Within MACE-MPA-0 (machine-learned potential), Cu2O6PbSr3 (C2) (remark: doubtful: the cell and its end members may not have kept one structure) is found to have an energy of mixing from Sr2CuO3 and Pb2CuO3 in the Immm structure of -4.764 meV/atom.